Computed values

## SnGe₆Se₈ in R-3
r2SCAN+rVV10 results
m_n* parallel to the (001) plane: 0.51 m_0
electron effective mass along [001]: 4.0 m_0

## La₄Au₂N in I4/mmm
r2SCAN results
small-sphere absorption in water over the 400–700 nm range: 27 μm²/μm³
small-sphere absorption in water over the 700–1350 nm range: 7.8 μm²/μm³

## Sr2CuAu3As4 in P-4m2
r2SCAN results
450 nm reflectance: 43 %
550 nm reflectance: 40 %
633 nm reflectance: 40 %
650 nm reflectance: 40 %

## AuS₂O₆F₂ in P-1
r2SCAN+rVV10 results
max. atomic-sphere spin moment m_s: 0.55 μB

## Mg₂Pt₉Ge in P4/mmm
r2SCAN results
imaginary part of the dielectric constant due to interband transitions at 0.5 eV: 46
imaginary part of the dielectric constant due to interband transitions at 0.75 eV: 39
imaginary part of the dielectric constant due to interband transitions at 1 eV: 32
imaginary part of the dielectric constant due to interband transitions at 1.25 eV: 27
imaginary part of the dielectric constant due to interband transitions at 1.5 eV: 31
imaginary part of the dielectric constant due to interband transitions at 2 eV: 36

## CuZn₅ in P-62m
r2SCAN results
stiffness coefficient c11: 174 GPa
stiffness coefficient c12: 66.0 GPa
stiffness coefficient c13: 73.3 GPa
stiffness coefficient c33: 214 GPa
stiffness coefficient c44: 71.4 GPa

## RaLu₂F₈ in C2/m
r2SCAN results
computed derivative of the smallest direct gap with respect to ln V: -1.68 eV
bulk modulus B: 95.0 GPa

## C₂H₉N₄O₅P in P-1
r2SCAN+rVV10 shifted to the HSE06 gap results
n(0): 1.57
high-frequency dielectric constant ε_∞: 2.47
refractive index at 589 nm: 1.59
zero-frequency electronic birefringence Δn(0): 0.195
birefringence at 589 nm: 0.208
Abbe number V_d: 52

## Na₅Ce₃O₈ in R-3m
r2SCAN+U results
saturation magnetisation μ_0M_s: 0.050 T
spin polarization P at the Fermi energy: 100 %

## Ta4FePt in P4/mcc
r2SCAN results
avg. Bader vol. (Ta): 16.3 Å³
avg. Bader vol. (Fe): 14.8 Å³
avg. Bader vol. (Pt): 19.8 Å³

## Ca[B(OH)4]2·2H2O in P2/c
r2SCAN+rVV10 results
energy above hull (E_hull): 3 meV atom⁻¹
cohesive energy: 4.47 eV per atom
mass density: 2.00 g/cm3
measured: density 1.88 g/cm³ (hexahydroborite, calculated from X-ray cell)

## Zn₃InGaO₆ in Cm
r2SCAN results
avg. Bader vol. (Zn): 10.4 Å³
avg. Bader vol. (In): 11.7 Å³
avg. Bader vol. (Ga): 8.1 Å³
avg. Bader vol. (O): 13.1 Å³

## Zr₁₂PtIn₃ in P4/mmm
r2SCAN results
spectral width of the hyperbolic regime: 0.00 eV
absorptive part ε_2 of the interband dielectric function averaged from 800 to 2500 nm: 55

## Y₄NiTeSe₂ in P2/m
r2SCAN+rVV10 results
imaginary part of the dielectric constant due to interband transitions at 0.5 eV: 43
imaginary part of the dielectric constant due to interband transitions at 0.75 eV: 26
imaginary part of the dielectric constant due to interband transitions at 1 eV: 14
imaginary part of the dielectric constant due to interband transitions at 1.25 eV: 7.9
imaginary part of the dielectric constant due to interband transitions at 1.5 eV: 5.8
imaginary part of the dielectric constant due to interband transitions at 2 eV: 7.2

## Sr3Cr2O8 in P1
r2SCAN+U shifted to the HSE06 gap results
n(0): 2.03
high-frequency dielectric constant ε_∞: 4.10
refractive index at 589 nm: 2.22
zero-frequency electronic birefringence Δn(0): 0.069
birefringence at 589 nm: 0.141
threshold energy for direct absorption of 1 per micrometer: 2.34 eV

## Rb₂AgAlSb₂ in Ibam
r2SCAN+rVV10 shifted to the HSE06 gap results
n(0): 3.00
high-frequency dielectric constant ε_∞: 9.00
refractive index at 589 nm: 3.66
zero-frequency electronic birefringence Δn(0): 0.386
birefringence at 589 nm: 0.597
threshold energy for direct absorption of 1 per micrometer: 1.62 eV

## Mg₂CrN₃ in Cmc2₁
r2SCAN results
electric field gradient (EFG) V_zz at magnesium nuclei: 1.35 ×10²¹ V/m²
asymmetry parameter η of the Mg EFG tensor: 0.17
magnitude of e²qQ/h at the Mg site: 6.51 MHz
highest-frequency Mg NQR line: 1.94 MHz
electric field gradient (EFG) V_zz at chromium nuclei: -6.32 ×10²¹ V/m²
asymmetry parameter η of the Cr EFG tensor: 0.13

## Hf₂Ta₄Ga₃C₃ in C2/c
r2SCAN results
formation energy: -0.70 eV per atom

## Ni₅RhTe₁₂ in C2/m
r2SCAN+rVV10 results
number of electrons in occupied 5p states per Te atom: 4.2
occupied Te 5p band centre relative to E_F: -3.51 eV

## Sc5Hf3N8 in R-3m
r2SCAN results
ħω_p (intraband, unscreened): 6.05 eV
lowest-energy plasmon: 2.22 eV
energy width of the transparent range above the plasmon: 0.70 eV
negative of the ratio of the real to the imaginary part of the permittivity at 633 nm: 4.2
solar absorptivity of the opaque material: 33 %
daylight transmittance of a 10 nm film: 95 %

## α-SrTa₂O₆
r2SCAN + spin-orbit coupling results
valence-band spin splitting Δ_v: 0.00 meV
valence-band spin-splitting constant: 0.00 eV Å
conduction-band spin splitting Δ_c: 0.00 meV
CB spin-splitting coefficient α: 0.00 eV Å

## Ag2CrO2(PO4) in C2/m
r2SCAN+U results
number of electrons in occupied 4d states per Ag atom: 9.8
occupied Ag 4d band center relative to the valence band maximum: -2.11 eV
number of electrons in occupied 3d states per Cr atom: 3.9
occupied Cr 3d band center relative to the valence band maximum: -4.42 eV
number of electrons in occupied 3p states per P atom: 1.0
occupied P 3p band center relative to the valence band maximum: -6.44 eV

## KBe2PuCl8 in R-3
r2SCAN+rVV10 results
magnetic moment: 0.42 μB/atom

## Cs2U3PuO12 in R-3m
HSE06 results
computed direct gap E_g^dir: 3.25 eV